According to MACE-MPA-0 (machine-learned potential), Ta2Ti2CN3 (P3m1) has a bulk modulus K of 297 GPa. According to PET-MAD-S 1.6 (machine-learned potential), cubic VRuBi (F$\bar{4}$3m) has a bulk modulus K of 160 GPa. At the GGA-PBEsol level, orthorhombic Ta$_{2}$HfC$_{3}$ (Immm) shows a bulk modulus K of 313 GPa. According to PET-OMat-S (machine-learned potential), cubic TiAgCu$_{4}$ (F$\bar{4}$3m) has a bulk modulus K of 132 GPa. According to GGA-PBEsol, V3Cr (Immm) has a bulk modulus K of 216 GPa. At the GGA-PBEsol level, BeCdSi2As4 (I-4) shows a bulk modulus K of 74 GPa. At the GGA-PBEsol level, rhombohedral Al$_{8}$PAs$_{5}$Sb$_{2}$ (R3m) shows a bulk modulus K of 67 GPa. According to BEEF-vdW, monoclinic ScBrI$_{2}$ (Cm) has a bulk modulus K of 6 GPa. At the PET-OMat-S (machine-learned potential) level, rhombohedral CsScS$_{2}$ (R$\bar{3}$m) shows a bulk modulus K of 46 GPa. According to GGA-PBEsol, monoclinic Cs$_{2}$Al$_{2}$N$_{2}$S (C2/m) has a bulk modulus K of 43 GPa. According to r²SCAN, L12 Cu$_{3}$Al has a bulk modulus K of 149 GPa. According to GGA-PBEsol, rhombohedral Ca$_{2}$AuO$_{2}$Br (R$\bar{3}$m) has a bulk modulus K of 63 GPa.